Simulation summary

Calculations on the dipolar dissociation (DD) channel e⁻ + BF$_{2}$Br → F⁻ + [BFBr]⁺ + e⁻ (gas phase) with CCSD(T)//ωB97X-D3(BJ) (remark: not checked against measurements) yield a thermochemical reaction threshold ΔE(0 K) of 11.52 eV.

Calculations on the gas-phase dissociative ionization e⁻ + VCl3(NMe2) → VCl2(NMe2) + Cl⁺ + 2 e⁻ with ωB97M-V//ωB97X-D3(BJ) (remark: not checked against measurements) yield a thermochemical reaction threshold ΔE(0 K) of 16.27 eV.

With B2GP-PLYP-D3(BJ)//ωB97X-D3(BJ), we obtain for the gas-phase ion-pair formation e⁻ + Mo(C2H4)(CO) → Mo(CO)⁻ + C2H4⁺ + e⁻ (remark: not checked against measurements; a ground state's spin is unsure) a thermochemical reaction threshold ΔE(0 K) of 11.18 eV.

With B2GP-PLYP-D3(BJ)//ωB97X-D3(BJ), we obtain for the gas-phase dissociative electron attachment e⁻ + Os(OH)3 → Os(OH)2 + OH⁻ (remark: not checked against measurements; includes a large, rough spin-orbit shift; a ground state's spin is unsure) a thermochemical reaction threshold ΔE(0 K) of 1.76 eV.